Computed values

Compound; Symmetry; Functional; Result
C8H8OS; No. 14; r2SCAN+rVV10; "C 2p orbital occupancy per atom 2.8; occupied C 2p band centre relative to the VBM -5.21 eV; H 1s orbital occupancy per atom 0.7; occupied H 1s band centre relative to the VBM -5.56 eV; O 2p orbital occupancy per atom 4.6; occupied O 2p band centre relative to the VBM -3.01 eV"
La2Ag2Au3 intermetallic; No. 63; r2SCAN; "La 5d orbital occupancy per atom 2.2; DOS-weighted average of E − E_F over occupied La 5d states -2.60 eV; La 4f orbital occupancy per atom 0.2; DOS-weighted average of E − E_F over occupied La 4f states -2.30 eV; Ag 4d orbital occupancy per atom 9.8; DOS-weighted average of E − E_F over occupied Ag 4d states -4.86 eV"
sodium cadmium aluminum fluoride NaCdAlF6; No. 62; r2SCAN; "Cd 4d orbital occupancy per atom 10; occupied Cd 4d band centre relative to the VBM -4.39 eV; Al 3p orbital occupancy per atom 0.5; occupied Al 3p band centre relative to the VBM -3.11 eV; F 2p orbital occupancy per atom 5.7; occupied F 2p band centre relative to the VBM -1.60 eV"
barium manganese tantalum sulfide Ba2MnTaS6; No. 225; r2SCAN; "Ba 5p orbital occupancy per atom 6.0; DOS-weighted average of E − E_F over occupied Ba 5p states -12.55 eV; Mn 3d orbital occupancy per atom 5.3; DOS-weighted average of E − E_F over occupied Mn 3d states -3.22 eV; Ta 5d orbital occupancy per atom 3.6; S 3p orbital occupancy per atom 4.9"
Ca2Cu3AgGa4 intermetallic; No. 115; r2SCAN; "Cu 3d orbital occupancy per atom 9.7; DOS-weighted average of E − E_F over occupied Cu 3d states -3.29 eV; Ag 4d orbital occupancy per atom 9.7; DOS-weighted average of E − E_F over occupied Ag 4d states -5.46 eV; Ga 4s orbital occupancy per atom 1.4; DOS-weighted average of E − E_F over occupied Ga 4s states -6.35 eV"
La3Mg3Al8 intermetallic; No. 71; r2SCAN; "La 5d orbital occupancy per atom 2.5; DOS-weighted average of E − E_F over occupied La 5d states -2.01 eV; La 4f orbital occupancy per atom 0.1; DOS-weighted average of E − E_F over occupied La 4f states -1.51 eV; Al 3p orbital occupancy per atom 2.3; DOS-weighted average of E − E_F over occupied Al 3p states -2.68 eV"
Ca4Ag2Zn intermetallic; No. 166; r2SCAN; "Ag 4d orbital occupancy per atom 9.9; DOS-weighted average of E − E_F over occupied Ag 4d states -5.01 eV; Zn 3d orbital occupancy per atom 10; DOS-weighted average of E − E_F over occupied Zn 3d states -7.13 eV"
yttrium magnesium vanadium sulfide Y3Mg2VS8; No. 166; r2SCAN; "Y 4d orbital occupancy per atom 1.7; V 3d orbital occupancy per atom 3.5; occupied V 3d band centre relative to the VBM -1.53 eV; S 3p orbital occupancy per atom 4.9; occupied S 3p band centre relative to the VBM -2.27 eV"